compound, space group, system, method, remark, result
low-density a-InGaZnO4 (ρ = 4.75 g/cm³), -, "O atom (bonded to 1 In and 2 Ga at 1.84 to 2.14 Å), defect-free, quenched sample 5", HSE06 on r2SCAN geometries, such values missed their lab check; a learned potential made the glass, electric quadrupole coupling constant C_Q of the O-17 nucleus 2.97 MHz
decomposition of adsorbed HCOOH to adsorbed HCO and adsorbed OH on the Ru(10-11) surface, -, -, rev-vdW-DF2, -, "transition-state C–O bond length for the bond being broken 1.92 Å; transition-state imaginary-mode wavenumber with immobile slab atoms, sign dropped 303 cm⁻¹; net Bader charge of the adsorbate at the transition state -0.70 e; change in forward activation energy on including zero-point energy -0.06 eV"
Ta(110) with a terrace Cl density of 0.8 per nm², -, "etch step *TaCl4 + *Cl → TaCl5(g) (the Ta is an adatom, and takes Cl from the terrace), 1.23 nm² cell", rev-vdW-DF2//r2SCAN+rVV10, not checked against measurements; the initial surface has a lower form, ΔE_rxn including desorption of the products 5.32 eV
NiSi2, #225, "randomly distributed substitutional Ge on Si sites, 5.8 per 100 lattice sites, or 9% of the Si sites", PBEsol, -, density of states at the Fermi level 0.32 states/(eV atom)
a-Si:H with 10 at.% H (H12Si108 model), -, "one H2O molecule, at one cell's bottleneck, in a ring of 10 Si atoms, centred 1.92 Å from the nearest atom of the undisturbed glass, closest contact O to Si 1.86 Å", transition-state theory on r2SCAN+rVV10, "not checked against measurements; a learned potential made the glass; for the intact gas, which may also react with the glass; the gas is partly an ion, which semilocal DFT favours; a lower path may be missing; uncertain by an order of magnitude or more; a real film may be far more permeable", "log10 permeability coefficient (mol m⁻¹ s⁻¹ Pa⁻¹) for that cell at 200 °C, dilute gas -50.0; log10 permeability coefficient (mol m⁻¹ s⁻¹ Pa⁻¹) for that cell at 400 °C, dilute gas -39.8"
clean Mo(110) surface, -, "Cl atom (in Cl3Hf; bonded to Hf) of the adsorbed product of the step HfCl4 → HfCl3* + Cl*, coverage 0.89 per nm²", RPBE ΔSCF on r2SCAN+rVV10 geometries, "its lab check passed, but had no case like this; the product may have lower forms; a charge-transfer final state, so the main line may lie higher", "Cl 2p3/2 BE (vs. EF, one-point calibration to experiment) 198.87 eV"
low quartz (SiO2), -, "substitutional Y impurity at the Si site, net spin 2 μB at charge +1 and 1 μB at charge 0", r2SCAN, it has rearranged away from the named sites; the same atoms are lower as another defect; such values missed their lab check, "effective phonon frequency ħΩ for charge state +1 in the +1/0 configuration coordinate diagram 14 meV; E(q = 0, Req of q = +1) − E(q = 0, Req of q = 0) 1.22 eV; Huang–Rhys factor in charge state 0, starting from the geometry of charge state +1 58; effective phonon frequency ħΩ for charge state 0 in the +1/0 configuration coordinate diagram 16 meV; emission bandwidth at 0 K for electron capture by a center of charge +1 0.54 eV"
rutile TiO2 with 2 Sc for Ti and 1 O vacancy in 8 formula units, -, "lowest arrangement found, (110) film clamped to the lattice of MoO2, space group Cm", HSE06 on r2SCAN+rVV10 geometries, not checked against measurements; for one orientation of the dopants, computed Eg 4.2 eV
EtOH adsorbed on amorphous Al2O3 with 7.2 F per nm², -, "coverage 0.90 per nm², intact", r2SCAN+rVV10, "one small patch, and a learned potential made the glass; the surface is metastable, as it has a lower form", closest bonding distance of adsorbate O to surface Al 1.91 Å; largest C-O bond length change upon adsorption 0.052 Å; largest C-H bond length change upon adsorption -0.012 Å
Si dangling bond (two Si and one O back bonds) near the interface of La-doped HfO2/SiO2/Si(001), -, "0.4 Å into the Si from interface 4, the lower (001) face of Si against SiO2", HISS, one site in one model; one charge is only metastable; the same calculation in HSE06 failed its lab check, thermodynamic charge-state transition energy (0/-1) from the top of the silicon valence band 1.51 eV
β-Si3N4, -, "substitutional Os impurity at the Si site, charge 0, atom: Si with 4 N at 1.71 to 1.78 Å, 3.6 Å from the defect", r2SCAN ΔSCF, such values missed their lab check; the frozen core may make Si's shifts 10 to 20% too large, "Si 2p core-electron binding energy shift (ΔCEBE) relative to the pristine lattice 0.21 eV; initial-state component of the silicon 2p XPS chemical shift, referenced to the defect-free host 0.24 eV; final-state relaxation contribution to the Si 2p BE shift from the perfect-lattice value -0.03 eV"
isolated neutral Cd–Os diatomic system, -, "lowest electronic state found, relative to the separate atoms", scalar-relativistic Hartree-Fock, not checked against measurements, pair interaction energy at an interatomic distance of 0.9 Å 442.9 eV; pair interaction energy at an interatomic distance of 1 Å 276.8 eV
gaseous TeEtF⁺, -, "doublet, cation of: ethylfluorotellurium", ωB97X-D3(BJ), -, Te partial atomic charge (Hirshfeld) 0.89 e; charge on the ethyl moiety from Hirshfeld population analysis 0.22 e; F partial atomic charge (Hirshfeld) -0.11 e; net Hirshfeld spin population at the Te site 0.86; Hirshfeld ρ_spin(C₂H₅) 0.06; net Hirshfeld spin population at the F site 0.08
"ZrO2:Mg (Pca2₁, 3.12% cation-site substitution, 1.56% of O sites vacant for charge balance)", -, "(001) film at -2% biaxial strain, one quasi-random Zr31MgO63 cell, lowest unconstrained path found for polarization reversal in 32 formula units", HSE06 on r2SCAN+rVV10 geometries, not checked against measurements; the path passes a structure below both polar states, energy barrier for polarization reversal 30.3 meV per formula unit
the gas-phase reaction Al(N(CH3)2)Cl2 → Al(N(CH3)2)Cl + Cl, -, -, a collision-limit estimate on PBE0-D3(BJ) with Lindemann falloff, not checked against measurements, upper-limit log10 k (k in s⁻¹) at 300 °C with 100 Pa of N2 as bath gas -26.7
organosilicate glass (SiCOH) with CH3/Si = 2/3 (Si27C18O45H54 model), -, "one N2 molecule, at one cell's bottleneck, centred 1.9 Å from the nearest atom of the undisturbed glass, closest contact N to H 2.29 Å, at the transition state", r2SCAN+rVV10, the glass is a bond-switching model, Bader charge q_mol of the molecule -0.03 e; molecular bond length 1.112 Å; max. glass-atom displacement 0.62 Å; strain energy stored in the glass 0.36 eV
Co, #225, "free-standing [100] nanowire (d = 0.59 nm), 9 atoms per repeat, 300 K, current along the wire", PBEsol, not checked against measurements; a lower magnetic state may have been missed, G_ball (ΔEF = -0.2 eV) 5.59 G₀; G_ball (ΔEF = -0.1 eV) 6.13 G₀; G_ball (ΔEF = +0.1 eV) 7.44 G₀; G_ball (ΔEF = +0.2 eV) 9.71 G₀
"aqueous conversion of [Ta(C5HF6O2)(OH)4] (distorted octahedral, singlet, ligand bound by 2 carbonyl O) to [Ta(C5HF6O2)(OH)4(H2O)] (octahedral, singlet, ligand bound by 1 carbonyl O)", -, "balanced by liquid water; ligand, in any protonation state: hexafluoroacetylacetonate", r2SCAN-D4/SMD//B3LYP-D4 with no outer waters, not checked against measurements, ΔG⦵ at 25 °C 22.6 kJ/mol
post-reaction complex of the ligand exchange MoF5 + Al(CH3)3 → Mo(CH3)F4 + Al(CH3)2F in the gas phase, -, doublet, r2SCAN-D4//ωB97X-D3(BJ) (ωB97X-V for some structures), not checked against measurements, "H_rel (298 K, separated reactants as zero) -232.8 kJ/mol"
bond scission of adsorbed RhI2 that gives RhI* and I* on rhodium (111), -, -, harmonic transition-state theory on r2SCAN+rVV10//rev-vdW-DF2, the same calculation in rev-vdW-DF2 missed its lab check on barriers; the saddle has no imaginary mode on a rigid slab; the slab's lower magnetic state isn't used, "log10(kf/s⁻¹) at 200 °C 8.4; log10(kf/s⁻¹) at 300 °C 9.1; log10(kf/s⁻¹) at 400 °C 9.6; log10 of the reverse rate constant in s⁻¹ at 300 °C, per site at unit coverages 11.7"
gaseous SiF3(NEt2), -, name: (diethylamino)trifluorosilane, PBE0-D3(BJ)//ωB97X-D3(BJ), not checked against measurements; the ion is at best metastable; a dipole-bound anion wouldn't show in this basis, electron affinity E(optimized neutral) − E(optimized anion) -0.70 eV
CH3 adsorbed on Al-terminated θ-CuAl2(001) precovered with 8.2 N per nm², -, 1.46 nm² cell, rev-vdW-DF2, this method missed its lab check on clean surfaces; the surface itself rearranges; the search may have missed a lower arrangement of the layer; may include a further rebuilding of the surface, adsorption energy (negative values indicate binding) -2.34 eV; coverage-induced change in adsorption energy from the clean surface (positive if weaker) -0.06 eV
Al(CH3CH(CH2)CH3)2Cl adsorbed on the Al-terminated γ-TiAl(110) surface, -, -, detailed balance with unit sticking on r2SCAN+rVV10//rev-vdW-DF2, "the same calculation in rev-vdW-DF2 missed its lab check on binding energies; some starts fell apart, so it may be short-lived; the slab's lower magnetic state isn't used", log10(kd/s⁻¹) for desorption at 200 °C 1.7; log10(kd/s⁻¹) for desorption at 300 °C 4.6; log10(kd/s⁻¹) for desorption at 400 °C 6.7
gaseous InF(OH)2, -, name: fluorodihydroxoindium, r2SCAN-D4//ωB97X-D3(BJ), not checked against measurements, IP_vert 11.00 eV; adiabatic ionization potential 10.56 eV; electron affinity (vertical) 0.76 eV; electron affinity E(optimized neutral) − E(optimized anion) 1.74 eV; first VDE of the corresponding monoanion 2.79 eV
baddeleyite-type HfO2, -, "substitutional Cu impurity at the Hf site, charge +1, spin 1, about C1 symmetry, nucleus: Cu with 4 O at 1.80 to 1.84 Å, part of the defect, 1.84 Å from the atom with the most spin", r2SCAN on HSE06 geometries, "transition-metal guests' couplings missed their lab check; a lower, rearranged state exists; the ground state is unsure", ⁶³Cu isotropic hyperfine constant -47.9 MHz; ⁶³Cu anisotropic HFCC T with A∥ = A_iso + 2T 11.4 MHz
V_O in amorphous In-Ga-Zn-O (In:Ga:Zn = 10:1:1 at. ratio), -, 177-atom sample no. 6, HSE06, a learned potential made the glass; not checked against measurements; the RPA puts such levels lower in energy; corrected for the glass's own relaxation, EC − ε(+2/0) with each charge state at its lowest-energy site -0.52 eV
solid Ti2(OiPr)6Cl2, -, "molecular crystal, space group P43212, 4 formula units per primitive cell", PBE0-D4//rev-vdW-DF2, "the same calculation in rev-vdW-DF2 missed its lab check on differences between like compounds; melting and decomposition are ignored; this method overstates metal-organics' vapor pressures, on average over tenfold; a very soft mode may overstate the entropy and pressure", log₁₀(P_sat/Pa) at 0 °C 1.9; log₁₀(P_sat/Pa) at 25 °C 3.4; log₁₀(P_sat/Pa) at 50 °C 4.6; log₁₀(P_sat/Pa) at 100 °C 6.6; subl. temp. (VP = 1 mmHg) 276 K
isolated neutral Ti–Pd diatomic system, -, "lowest electronic state found, head-on collision, by centre-of-mass energy", scalar-relativistic PBE0, not checked against measurements, distance of closest approach at 1000 eV 0.595 Å; distance of closest approach at 3000 eV 0.4096 Å
a free-standing (100) film of 6 cation layers cut from polar orthorhombic (Pca21) ZrO2, -, "polar axis c, in-plane lattice relaxed, with areas as cut, bare", r2SCAN+rVV10, "not checked against measurements; the film left that phase as it relaxed, and what it became depends on the search", "effective coordination number (ECN) in cation layer 1 from the surface, top and bottom averaged 5.1; effective coordination number (ECN) in cation layer 2 from the surface, top and bottom averaged 6.2; effective coordination number (ECN) in cation layer 3 from the surface, top and bottom averaged 6.6"
gas-phase ion-pair formation e⁻ + CuMe → Cu⁺ + CH3⁻ + e⁻, -, -, CCSD(T)//ωB97X-D3(BJ), not checked against measurements, thermochemical threshold at 0 K 10.18 eV
otherwise H-covered Si(001)-2×1, -, "band of the symmetric Si-H stretch of SiH3 bonded to Ge (one mode per cell) at the reacting site after the step SiH3Cl(g) → SiH3* + Cl* (at the two atoms of one dimer (bare Ge and bare Ge)), 2.4 nm² cell", PBEsol, "not checked against measurements; the product may have lower forms; rough, from few k-points", "infrared band strength per cell, summed over the two in-plane axes 55 km/mol"
surface-bound CH3I on silicon-terminated tetragonal WSi2(112), -, -, RPBE//rev-vdW-DF2, the same calculation in rev-vdW-DF2 missed its lab check, "adsorption energy (negative values indicate binding) -0.01 eV; formation energy (gas-phase references: CH4, HI, H2) 0.72 eV"